| compound | space group | case | functional | remark | result |
|---|---|---|---|---|---|
| Cu₀.₂₅Ag₀.₇₅GaSe₂ | I4̄2d | random-alloy phase | r²SCAN | - | mixing energy 7.1 meV per atom; mixing enthalpy interaction parameter 0.152 eV per shared site; crystallographic density D_x 5.59 g cm⁻³; relative volume deviation from Vegard's law -0.1 % |
| Ga0.5Al1.5O3 | C2/m | random alloy | r²SCAN | - | mixing energy 4.1 meV per atom; mixing enthalpy interaction parameter 0.055 eV per shared site; crystallographic density D_x 4.25 g cm⁻³; relative volume deviation from Vegard's law 0.0 % |
| GaP₀.₈₉₃As₀.₁₀₇ | P6₃mc | random-alloy phase | r²SCAN | - | mixing energy 2.3 meV per atom; mixing enthalpy interaction parameter 0.049 eV per shared site; crystallographic density D_x 4.27 g cm⁻³; relative volume deviation from Vegard's law -0.1 % |
| Pb₀.₇₅₆Ge₀.₂₄₄Se | Fm3̄m | random-alloy phase | r²SCAN+rVV10 | The cell didn't keep the structure that is given, since the atoms of one kind of site moved 0.10 Å together, so its values are those of a distorted form | mixing energy 17.1 meV per atom; mixing enthalpy interaction parameter 0.186 eV per shared site; crystallographic density D_x 7.55 g cm⁻³; relative volume deviation from Vegard's law 2.9 % |
| V0.75Nb0.25Pt2 | Immm | random alloy | r²SCAN | - | mixing energy 4.6 meV per atom; mixing enthalpy interaction parameter 0.073 eV per shared site; crystallographic density D_x 16.8 g cm⁻³; relative volume deviation from Vegard's law 0.1 % |
| La₀.₁₂₅Sc₀.₈₇₅VO₄ | I4₁/amd | random-alloy phase | r²SCAN | - | mixing energy 15.7 meV per atom; mixing enthalpy interaction parameter 0.861 eV per shared site; crystallographic density D_x 3.91 g cm⁻³; relative volume deviation from Vegard's law 0.2 % |
| Al₃.₄₆₇Y₀.₅₃₃C₃ | R3̄m | random-alloy phase | r²SCAN | The cell didn't keep the structure that is given, since its atoms moved up to 1.5 Å from their sites, so its values are those of a distorted form | mixing energy 68.3 meV per atom; mixing enthalpy interaction parameter 1.034 eV per shared site; crystallographic density D_x 3.32 g cm⁻³; relative volume deviation from Vegard's law 1.6 % |
| Mo₀.₉₅Ru₀.₀₅S₂ | R3m | random-alloy phase | r²SCAN+rVV10 | - | mixing energy 11.1 meV per atom; mixing enthalpy interaction parameter 0.704 eV per shared site; crystallographic density D_x 4.92 g cm⁻³; relative volume deviation from Vegard's law 0.3 % |
| Cu₂Cd₀.₂₅Mn₀.₇₅SiSe₄ | Pmn2₁ | random-alloy phase | r²SCAN | - | mixing energy 0.7 meV per atom; mixing enthalpy interaction parameter 0.028 eV per shared site; net spin moment m_s 0.00 μB per atom; crystallographic density D_x 5.13 g cm⁻³; relative volume deviation from Vegard's law 0.0 % |
| Sc0.25La0.75Pd3 | Pm-3m | random alloy | r²SCAN | - | mixing energy 7.9 meV per atom; mixing enthalpy interaction parameter 0.169 eV per shared site; crystallographic density D_x 10.13 g cm⁻³; relative volume deviation from Vegard's law 0.1 % |
| V₀.₇₅Nb₀.₂₅B₂ | P6/mmm | random-alloy phase | r²SCAN | - | mixing energy 27.2 meV per atom; mixing enthalpy interaction parameter 0.435 eV per shared site; crystallographic density D_x 5.62 g cm⁻³; relative volume deviation from Vegard's law 0.8 % |
| Co₀.₇₃₃Rh₀.₂₆₇Ga | Pm3̄m | random-alloy phase | r²SCAN | - | mixing energy 12.3 meV per atom; mixing enthalpy interaction parameter 0.126 eV per shared site; crystallographic density D_x 9.52 g cm⁻³; relative volume deviation from Vegard's law 0.9 % |
| LuV0.25Fe0.75O3 | Pnma | random alloy | r²SCAN+U | - | mixing energy 1.6 meV per atom; mixing enthalpy interaction parameter 0.043 eV per shared site; net spin moment m_s 0.00 μB per atom; crystallographic density D_x 8.41 g cm⁻³; relative volume deviation from Vegard's law 0.0 % |
| Gd₀.₃₇₅Sc₀.₆₂₅AlO₃ | Pnma | random-alloy phase | r²SCAN | - | mixing energy 29.6 meV per atom; mixing enthalpy interaction parameter 0.631 eV per shared site; crystallographic density D_x 5.52 g cm⁻³; relative volume deviation from Vegard's law 0.7 % |
| Mo₁.₅Cr₀.₅B | I4/mcm | random-alloy phase | r²SCAN | The cell didn't keep the structure that is given, since the atoms of one kind of site moved 0.13 Å together, so its values are those of a distorted form | mixing energy 40.5 meV per atom; mixing enthalpy interaction parameter 0.324 eV per shared site; crystallographic density D_x 8.71 g cm⁻³; relative volume deviation from Vegard's law 1.1 % |
| AgIn₀.₆₂₅Ga₀.₃₇₅Se₂ | I4̄2d | random-alloy phase | r²SCAN+rVV10 | - | mixing energy 2.7 meV per atom; mixing enthalpy interaction parameter 0.047 eV per shared site; crystallographic density D_x 5.73 g cm⁻³; relative volume deviation from Vegard's law -0.1 % |
| CuIn₀.₃₇₅B₀.₆₂₅S₂ | I4̄2d | random-alloy phase | r²SCAN | - | mixing energy 65.0 meV per atom; mixing enthalpy interaction parameter 1.109 eV per shared site; crystallographic density D_x 4.46 g cm⁻³; relative volume deviation from Vegard's law 0.1 % |
| ZrIr₀.₅Mn₀.₅Ge | Pnma | random-alloy phase | r²SCAN | - | mixing energy 9.3 meV per atom; mixing enthalpy interaction parameter 0.112 eV per shared site; net spin moment m_s 0.00 μB per atom; crystallographic density D_x 9.43 g cm⁻³; relative volume deviation from Vegard's law -0.3 % |
| SrZr₀.₂₅Sn₀.₇₅O₃ | Pnma | random-alloy phase | r²SCAN | - | mixing energy -6.0 meV per atom; mixing enthalpy interaction parameter -0.160 eV per shared site; crystallographic density D_x 6.13 g cm⁻³; relative volume deviation from Vegard's law 0.0 % |
| Fe2.5V2.5SiB2 | I4/mcm | random alloy | r²SCAN | - | mixing energy 48.5 meV per atom; mixing enthalpy interaction parameter 0.310 eV per shared site; net spin moment m_s 0.73 μB per atom; crystallographic density D_x 6.25 g cm⁻³; relative volume deviation from Vegard's law 0.5 % |
| Pd₀.₇₄₆Ag₀.₂₅₄ | Fm3̄m | random-alloy phase | r²SCAN | - | mixing energy -25.1 meV per atom; mixing enthalpy interaction parameter -0.133 eV per shared site; net spin moment m_s 0.18 μB per atom; crystallographic density D_x 11.45 g cm⁻³; relative volume deviation from Vegard's law -0.4 % |
| Sc₁.₂₅Mn₃.₇₅Ge₃ | P6₃/mcm | random-alloy phase | r²SCAN | - | mixing energy 39.8 meV per atom; mixing enthalpy interaction parameter 0.339 eV per shared site; net spin moment m_s 1.60 μB per atom; crystallographic density D_x 6.17 g cm⁻³; relative volume deviation from Vegard's law 4.9 % |
| Mn₀.₂₅Co₀.₇₅Pt₃ | Pm3̄m | random-alloy phase | r²SCAN | - | mixing energy 3.7 meV per atom; mixing enthalpy interaction parameter 0.080 eV per shared site; net spin moment m_s 0.88 μB per atom; crystallographic density D_x 18.27 g cm⁻³; relative volume deviation from Vegard's law 0.1 % |
| Sc0.9In0.1NbO4 | P2/c | random alloy | r²SCAN | - | mixing energy 0.9 meV per atom; mixing enthalpy interaction parameter 0.062 eV per shared site; crystallographic density D_x 4.95 g cm⁻³; relative volume deviation from Vegard's law 0.0 % |